Ti4CoNi (P4/mcc, tetragonal) | DFT (r2SCAN) | mean Bader charge on titanium atoms 0.90 e | mean Bader charge on cobalt atoms -1.93 e | mean Bader charge on nickel atoms -1.66 e
C12H34Gd2N2O26P4 (P-1, triclinic) | r2SCAN+rVV10 | C44 19.4 GPa | C55 23.5 GPa | C66 13.6 GPa | C14 5.2 GPa | C15 -1.5 GPa | C16 -6.4 GPa
BaMgPd (P4/nmm, tetragonal) | DFT (r2SCAN) | mean Bader charge on barium atoms 1.05 e | mean Bader charge on magnesium atoms 1.38 e | mean Bader charge on palladium atoms -2.44 e
Mg2In6Ga (C2/m) | DFT (r2SCAN) | L* value 94 | redness (a*) 0.00 | b* (CIELAB color) -1 | C*ab 1
Y2PTe (R3m, rhombohedral) | r2SCAN+rVV10 | unscreened Drude plasma energy 3.04 eV | smallest principal value of unscreened ħω_p 1.27 eV | lowest bulk plasmon energy 1.02 eV | onset of interband transitions 1.15 eV | width of the transparency window above the plasmon 0.13 eV | αs (opaque sample) 64 %
Ag2FeO4 (Fddd, orthorhombic) | r2SCAN+U | electric field gradient Vzz at Ag 7.41 ×10²¹ V/m² | asymmetry parameter of the electric field gradient at Ag 0.17 | electric field gradient Vzz at Fe 7.62 ×10²¹ V/m² | asymmetry parameter of the electric field gradient at Fe 0.61 | electric field gradient Vzz at O -9.95 ×10²¹ V/m² | asymmetry parameter of the electric field gradient at O 0.55
AgPdS4 (P2/c, monoclinic) | DFT (r2SCAN) | resistivity–mean free path product along the worst axis 39.0 ×10⁻¹⁶ Ω m²
CeYbPo3 (Cmcm, orthorhombic) | hybrid DFT (HSE06) | calculated VBM–CBM gap 0.00 eV